Calculated properties

crystal, symmetry, theory, remark, result
monoclinic Ca2LaSbO6, "P21/c, monoclinic", DD-r2SCANH with spin-orbit coupling, -, DD-r2SCANH minimum direct gap minus fundamental gap 0.44 eV
(221) cubic ordered W0.25Mo0.75 surface, "Fm-3m, cubic", r²SCAN, -, electron work function 4.09 eV
cubic La3SCl3, "Pm-3m, cubic", r2SCAN+rVV10, -, cell volume per atom 27.8 Å3/atom
orthorhombic thallium niobium oxide (Tl3NbO4), "Imm2, orthorhombic", r2SCANh, without LO-TO splitting, highest-frequency Γ mode without LO–TO splitting 839 cm⁻¹
orthorhombic calcium zinc germanide (Ca2Zn5Ge), "Cmcm, orthorhombic", r²SCAN, -, magnetization M 0.00 μ_B/atom
CaPo, Fm-3m, DD-RSH-CAM with spin-orbit coupling, -, calculated minimum direct energy gap less the fundamental gap with the dielectric-dependent range-separated hybrid DD-RSH-CAM 0.42 eV
orthorhombic intermetallic Sr2Au3Zn2, "Cmcm, orthorhombic", revTPSS, -, magnetization M 0.00 μ_B/atom
KLiS, P63/mmc, r²SCAN, -, r2SCAN Boltzmann-transport lattice thermal conductivity κl along the best-conducting direction at room temperature 4.41 W m⁻¹ K⁻¹